Simulation summary

Within HSE06 on r2SCAN geometries, an O atom (bonded to 3 Ga; 2.87 Å from the defect) at an O vacancy holding one H (charge -1; as H on metal; the missing O was bonded to 1 In and 2 Ga; nearest metals Ga at 1.9 Å, In at 2.0 Å, Ga at 2.5 Å, Zn at 2.7 Å and In at 3.1 Å) in amorphous In-Ga-Zn oxide (In:Ga:Zn = 1:2:1) (remark: such values missed their lab check; a learned potential made the glass; metals trap two of the electrons, and in HSE06 such forms are almost never as stable as charge +1; includes a lasting rearrangement of the glass) is found to have a quadrupole coupling C_Q of ¹⁷O of 5.21 MHz.

An O atom (bonded to 2 In and 2 Zn at 1.96 to 2.19 Å) in amorphous InZnO_x (In/Zn = 1/1) (defect-free, quenched sample 7) was studied in HSE06 on r2SCAN geometries (remark: such values missed their lab check; a learned potential made the glass), where its quadrupole coupling C_Q of ¹⁷O equals -2.62 MHz.

Within LAK on r2SCAN geometries, an O atom (bonded to 2 In and 2 Ga; to 1 In and 2 Ga without the defect; 3.20 Å from the defect) at an O vacancy (charge 0; the missing O was bonded to 2 In and 2 Ga; nearest metals In at 1.8 Å, Ga at 1.8 Å, In at 2.1 Å, Ga at 2.3 Å and Ga at 3.7 Å) in amorphous In-Ga oxide (In:Ga = 2:1) (remark: such values missed their lab check; a learned potential made the glass) is found to have a quadrupole coupling C_Q of ¹⁷O of 1.89 MHz.

Within HSE06 on r2SCAN geometries, an O atom (bonded to 2 In and 2 Zn; 1.74 Å from the defect) at interstitial H (charge +1; as a hydroxyl; nearest metals Zn at 2.3 Å, Zn at 2.4 Å, In at 2.5 Å, Zn at 2.5 Å and Zn at 2.6 Å) in amorphous InZnO_x (In/Zn = 1/2) (remark: such values missed their lab check; a learned potential made the glass) is found to have a quadrupole coupling C_Q of ¹⁷O of 2.27 MHz.

Within LAK on r2SCAN geometries, an O atom (bonded to 1 In and 2 Ga; 3.34 Å from the defect) at interstitial H (charge -1; as a hydroxyl; nearest metals Ga at 2.6 Å, Ga at 2.6 Å, Ga at 2.8 Å, Ga at 2.8 Å and In at 3.0 Å) in amorphous InGaO_x (In/Ga = 1/5) (remark: such values missed their lab check; a learned potential made the glass; the structure isn't a minimum in HSE06; metals trap two of the electrons, and in HSE06 such forms are almost never as stable as charge +1; includes a lasting rearrangement of the glass) is found to have a quadrupole coupling C_Q of ¹⁷O of 4.49 MHz.

Within HSE06 on r2SCAN geometries, an O atom (bonded to 3 Ga; 3.60 Å from the defect) at interstitial H (charge -1; as H on metal; nearest metals Ga at 1.6 Å, Ga at 2.0 Å, Ga at 2.7 Å, Ga at 2.9 Å and Ga at 2.9 Å) in amorphous Ga2O3 (remark: such values missed their lab check; a learned potential made the glass; usually not the lowest form at this charge) is found to have a quadrupole coupling C_Q of ¹⁷O of 5.31 MHz.

Within DFT (r2SCAN), an O atom (bonded to 4 In; 2.83 Å from the defect) at interstitial H (charge -1; as a hydroxyl; nearest metals Ga at 2.3 Å, In at 2.7 Å, In at 2.8 Å, In at 2.9 Å and In at 3.1 Å) in amorphous InGaO_x (In/Ga = 3/1) (remark: such values missed their lab check; a learned potential made the glass; metals trap two of the electrons, and in HSE06 such forms are almost never as stable as charge +1; includes a lasting rearrangement of the glass) is found to have a quadrupole coupling C_Q of ¹⁷O of 2.47 MHz and a field-gradient asymmetry η of 0.66.

Within LAK on r2SCAN geometries, an O atom (bonded to 1 In and 2 Ga; 2.94 Å from the defect) at an O vacancy (charge +2; the missing O was bonded to 4 In; nearest metals In at 2.4 Å, In at 2.4 Å, In at 2.6 Å, In at 2.7 Å and Ga at 3.3 Å) in amorphous In-Ga-Zn-O (In:Ga:Zn = 3:2:1) (remark: such values missed their lab check; a learned potential made the glass; includes a lasting rearrangement of the glass) is found to have a quadrupole coupling C_Q of ¹⁷O of 5.35 MHz.

An O atom (bonded to 2 In and 2 Zn; 3.31 Å from the defect) at an O vacancy (charge 0; the missing O was bonded to 3 In and 1 Zn; nearest metals In at 1.9 Å, Zn at 2.3 Å, In at 2.4 Å, In at 2.5 Å and Zn at 2.8 Å) in amorphous In-Ga-Zn-O (In:Ga:Zn = 2:1:3) was studied in DFT (r2SCAN) (remark: such values missed their lab check; a learned potential made the glass; it may ionize in a larger cell), where its quadrupole coupling C_Q of ¹⁷O equals -2.38 MHz and its field-gradient asymmetry η equals 0.24.

Within DFT (r2SCAN), an O atom (bonded to 1 Ga and 3 Zn; 3.66 Å from the defect) at an O vacancy with one H 4.2 Å away (charge -1; as H on metal; the missing O was bonded to 2 In, 1 Ga and 1 Zn; the metals nearest to the vacant site are In at 1.6 Å, In at 2.0 Å, Zn at 2.2 Å, Ga at 3.3 Å and Ga at 3.4 Å) in am-InGaZnO4 (remark: such values missed their lab check; a learned potential made the glass; metals trap two of the electrons, and in HSE06 such forms are almost never as stable as charge +1) is found to have a quadrupole coupling C_Q of ¹⁷O of -3.62 MHz and a field-gradient asymmetry η of 0.67.

An O atom (bonded to 1 Ga and 2 Zn at 1.77 to 1.88 Å) in amorphous In-Ga-Zn oxide (In:Ga:Zn = 2:3:1) (defect-free, quenched sample 7) was studied in DFT (r2SCAN) (remark: such values missed their lab check; a learned potential made the glass), where its quadrupole coupling C_Q of ¹⁷O equals 4.21 MHz and its field-gradient asymmetry η equals 0.70.

Within LAK on r2SCAN geometries, an O atom (bonded to 1 In and 2 Zn; 3.21 Å from the defect) at interstitial H (charge +1; as a hydroxyl; nearest metals Zn at 2.3 Å, Zn at 2.4 Å, In at 2.6 Å, In at 2.8 Å and In at 2.9 Å) in amorphous InZnO_x (In/Zn = 1/3) (remark: such values missed their lab check; a learned potential made the glass) is found to have a quadrupole coupling C_Q of ¹⁷O of -1.72 MHz.

An O atom (bonded to 3 In and 1 Zn; 3.35 Å from the defect) at an O vacancy (charge +2; the missing O was bonded to 2 In and 1 Zn; nearest metals In at 2.4 Å, Zn at 2.6 Å, In at 2.8 Å, In at 3.0 Å and In at 3.1 Å) in amorphous In-Zn oxide (In:Zn = 2:1) was studied in DFT (r2SCAN) (remark: such values missed their lab check; a learned potential made the glass; the sign means little, as η is near 1), where its quadrupole coupling C_Q of ¹⁷O equals 3.49 MHz and its field-gradient asymmetry η equals 0.92.

Within DFT (r2SCAN), an O atom (bonded to 3 Ga; 2.90 Å from the defect) at an O vacancy with one H 2.2 Å away (charge -1; as H on metal; the missing O was bonded to 2 Ga and 1 Zn; the metals nearest to the vacant site are Ga at 1.4 Å, Ga at 1.6 Å, Zn at 2.4 Å, Ga at 2.7 Å and Zn at 3.1 Å) in amorphous GaZnO_x (Ga/Zn = 5/1) (remark: such values missed their lab check; a learned potential made the glass; metals trap two of the electrons) is found to have a quadrupole coupling C_Q of ¹⁷O of 6.38 MHz and a field-gradient asymmetry η of 0.62.

Within HSE06 on r2SCAN geometries, an O atom (bonded to 3 In and 1 Ga; 2.61 Å from the defect) at an O vacancy holding one H (charge -1; as H on metal; the missing O was bonded to 2 Ga; nearest metals Ga at 1.4 Å, Ga at 1.7 Å, Ga at 2.6 Å, In at 2.9 Å and In at 3.5 Å) in amorphous InGaO_x (In/Ga = 1/2) (remark: such values missed their lab check; a learned potential made the glass; metals trap two of the electrons, and in HSE06 such forms are almost never as stable as charge +1) is found to have a quadrupole coupling C_Q of ¹⁷O of 3.52 MHz.

An O atom (bonded to 3 In; 3.91 Å from the defect) at interstitial H (charge -1; as a hydroxyl; nearest metals Ga at 2.5 Å, In at 2.7 Å, In at 2.9 Å, In at 2.9 Å and In at 2.9 Å) in amorphous In-Ga-Zn-O (In:Ga:Zn = 10:1:1) was studied in DFT (r2SCAN) (remark: such values missed their lab check; a learned potential made the glass; metals trap two of the electrons, and in HSE06 such forms are almost never as stable as charge +1), where its quadrupole coupling C_Q of ¹⁷O equals 4.65 MHz and its field-gradient asymmetry η equals 0.48.

Within HSE06 on r2SCAN geometries, an O atom (neighbours In at 2.05 Å (which has 5 O), In at 2.09 Å (6 O), In at 2.29 Å (4 O); 2.26 Å from the defect) at an O vacancy with one H 3.4 Å away (charge -1; as H on metal; the missing O was bonded to 3 In and 1 Zn; the metals nearest to the vacant site are Ga at 1.6 Å, In at 1.7 Å, In at 2.4 Å, Zn at 3.0 Å and In at 3.6 Å) in amorphous In-Ga-Zn oxide (In:Ga:Zn = 2:1:1) (remark: such values missed their lab check; a learned potential made the glass; metals trap two of the electrons, and in HSE06 such forms are almost never as stable as charge +1) is found to have a quadrupole coupling C_Q of ¹⁷O of 5.92 MHz and a field-gradient asymmetry η of 0.62.

An O atom (bonded to 2 In and 1 Ga at 1.82 to 2.23 Å) in amorphous In-Ga oxide (In:Ga = 1:1) (defect-free, quenched sample 7) was studied in DFT (r2SCAN) (remark: such values missed their lab check; a learned potential made the glass; the sign means little, as η is near 1), where its quadrupole coupling C_Q of ¹⁷O equals -5.23 MHz and its field-gradient asymmetry η equals 0.94.

An O atom (bonded to 2 In, 1 Ga and 1 Zn; 2.84 Å from the defect) at an O vacancy with one H 3.2 Å away (charge -1; as H on metal; the missing O was bonded to 1 In, 1 Ga and 1 Zn; the metals nearest to the vacant site are In at 1.7 Å, In at 2.0 Å, In at 2.3 Å, Zn at 2.3 Å and Zn at 3.7 Å) in amorphous In-Ga-Zn-O (In:Ga:Zn = 5:1:6) was studied in HSE06 on r2SCAN geometries (remark: such values missed their lab check; a learned potential made the glass; the structure isn't a minimum in HSE06; metals trap two of the electrons, and in HSE06 such forms are almost never as stable as charge +1), where its quadrupole coupling C_Q of ¹⁷O equals 3.30 MHz.

Within DFT (r2SCAN), an O atom (bonded to 1 In, 1 Ga and 1 Zn; 2.95 Å from the defect) at an O vacancy (charge 0; the missing O was bonded to 1 Ga and 3 Zn; nearest metals Zn at 1.5 Å, Ga at 1.6 Å, Zn at 2.0 Å, Zn at 2.7 Å and Zn at 3.5 Å) in amorphous In-Ga-Zn-O (In:Ga:Zn = 1:3:6) (remark: such values missed their lab check; a learned potential made the glass) is found to have a quadrupole coupling C_Q of ¹⁷O of 5.50 MHz and a field-gradient asymmetry η of 0.48.

Within HSE06 on r2SCAN geometries, an O atom (bonded to 3 In and 1 Zn at 1.94 to 2.57 Å) in amorphous In-Ga-Zn oxide (In:Ga:Zn = 5:1:3) (defect-free, quenched sample 5) (remark: such values missed their lab check; a learned potential made the glass; the sign means little, as η is near 1) is found to have a quadrupole coupling C_Q of ¹⁷O of -2.18 MHz.

Within LAK on r2SCAN geometries, an O atom (bonded to 3 In; to 4 In without the defect; 2.61 Å from the defect) at an O vacancy holding one H (charge +1; as H on metal; the missing O was bonded to 3 In; nearest metals In at 1.9 Å, In at 2.0 Å, In at 2.1 Å, In at 3.6 Å and In at 3.7 Å) in amorphous InZnO_x (In/Zn = 5/1) (remark: such values missed their lab check; a learned potential made the glass) is found to have a quadrupole coupling C_Q of ¹⁷O of 3.71 MHz.

An O atom (bonded to 2 Ga and 1 Zn; 1.96 Å from the defect) at an O vacancy (charge +2; the missing O was bonded to 2 Ga and 1 Zn; nearest metals Ga at 2.0 Å, Ga at 2.1 Å, Zn at 2.5 Å, Ga at 3.3 Å and Ga at 3.4 Å) in amorphous Ga-Zn oxide (Ga:Zn = 1:1) was studied in LAK on r2SCAN geometries (remark: such values missed their lab check; a learned potential made the glass), where its quadrupole coupling C_Q of ¹⁷O equals 6.20 MHz.

Within HSE06 on r2SCAN geometries, an O atom (bonded to 1 In and 2 Zn at 1.90 to 2.07 Å) in amorphous In-Ga-Zn-O (In:Ga:Zn = 4:1:1) (defect-free, quenched sample 6) (remark: such values missed their lab check; a learned potential made the glass) is found to have a quadrupole coupling C_Q of ¹⁷O of 5.37 MHz.

Within DFT (r2SCAN), an O atom (neighbours Ga at 1.86 Å (which has 4 O), Zn at 1.92 Å (4 O), In at 2.09 Å (6 O); 2.47 Å from the defect) at an O vacancy holding two H (charge 0; as two H on metals; the missing O was bonded to 1 In and 2 Ga; nearest metals Ga at 2.0 Å, Ga at 2.2 Å, In at 2.7 Å, In at 3.4 Å and In at 3.6 Å) in amorphous In-Ga-Zn-O (In:Ga:Zn = 3:1:1) (remark: such values missed their lab check; a learned potential made the glass) is found to have a quadrupole coupling C_Q of ¹⁷O of 3.93 MHz and a field-gradient asymmetry η of 0.54.

Within DFT (r2SCAN), an O atom (bonded to 1 Ga and 2 Zn; 3.19 Å from the defect) at an O vacancy holding one H (charge +1; as H on metal; the missing O was bonded to 1 Ga and 2 Zn; nearest metals Ga at 1.7 Å, Zn at 2.0 Å, Zn at 2.1 Å, Ga at 3.0 Å and Zn at 3.4 Å) in amorphous GaZnO_x (Ga/Zn = 1/2) (remark: such values missed their lab check; a learned potential made the glass) is found to have a quadrupole coupling C_Q of ¹⁷O of -3.55 MHz and a field-gradient asymmetry η of 0.82.

Within LAK on r2SCAN geometries, an O atom (bonded to 4 In; 2.75 Å from the defect) at interstitial H (charge -1; as a hydroxyl; nearest metals In at 2.3 Å, In at 2.6 Å, In at 2.7 Å, In at 2.9 Å and In at 3.0 Å) in am-In2O3 (remark: such values missed their lab check; a learned potential made the glass; metals trap two of the electrons, and in HSE06 such forms are almost never as stable as charge +1; includes a lasting rearrangement of the glass) is found to have a quadrupole coupling C_Q of ¹⁷O of -1.86 MHz.

Within LAK on r2SCAN geometries, an O atom (bonded to 1 Ga and 2 Zn; 3.62 Å from the defect) at an O vacancy holding one H (charge -1; as H on metal; the missing O was bonded to 1 Ga and 3 Zn; nearest metals Ga at 1.6 Å, Zn at 1.8 Å, Zn at 2.1 Å, Zn at 2.7 Å and Ga at 3.2 Å) in amorphous GaZnO_x (Ga/Zn = 1/5) (remark: such values missed their lab check; a learned potential made the glass; metals trap two of the electrons, and in HSE06 such forms are almost never as stable as charge +1) is found to have a quadrupole coupling C_Q of ¹⁷O of 3.73 MHz.

Within LAK on r2SCAN geometries, an O atom (neighbours Zn at 1.94 Å (which has 4 O), Zn at 1.95 Å (4 O), Zn at 2.02 Å (4 O), In at 2.23 Å (6 O); 3.99 Å from the defect) at an O vacancy (charge 0; the missing O was bonded to 2 In and 2 Zn; nearest metals In at 1.2 Å, Zn at 2.0 Å, In at 2.5 Å, Zn at 2.7 Å and Zn at 3.6 Å) in amorphous InZnO_x (In/Zn = 1/5) (remark: such values missed their lab check; a learned potential made the glass) is found to have a quadrupole coupling C_Q of ¹⁷O of 2.09 MHz and a field-gradient asymmetry η of 0.50.

An O atom (bonded to 1 In and 2 Ga; to 1 In, 2 Ga and 1 Zn without the defect; 3.91 Å from the defect) at an O vacancy (charge 0; the missing O was bonded to 2 Ga and 1 Zn; nearest metals Ga at 1.6 Å, Zn at 1.7 Å, Ga at 2.2 Å, Ga at 2.6 Å and In at 3.3 Å) in amorphous In-Ga-Zn oxide (In:Ga:Zn = 1:4:1) was studied in HSE06 on r2SCAN geometries (remark: such values missed their lab check; a learned potential made the glass), where its quadrupole coupling C_Q of ¹⁷O equals 5.06 MHz.

Within DFT (r2SCAN), an O atom (bonded to 1 In, 1 Ga and 1 Zn; 3.22 Å from the defect) at interstitial H (charge -1; as H on metal; nearest metals Zn at 1.8 Å, In at 2.0 Å, Zn at 2.0 Å, Ga at 3.1 Å and Zn at 3.6 Å) in amorphous In-Ga-Zn-O (In:Ga:Zn = 1:3:2) (remark: such values missed their lab check; a learned potential made the glass; usually not the lowest form at this charge; includes a lasting rearrangement of the glass) is found to have a quadrupole coupling C_Q of ¹⁷O of 5.10 MHz and a field-gradient asymmetry η of 0.49.

An O atom (bonded to 2 Ga and 2 Zn; 2.49 Å from the defect) at interstitial H (charge -1; as H on metal; nearest metals Ga at 1.7 Å, Zn at 1.8 Å, Ga at 2.2 Å, Zn at 3.0 Å and Ga at 3.1 Å) in amorphous GaZnO_x (Ga/Zn = 2/1) was studied in HSE06 on r2SCAN geometries (remark: such values missed their lab check; a learned potential made the glass; usually not the lowest form at this charge), where its quadrupole coupling C_Q of ¹⁷O equals 1.84 MHz.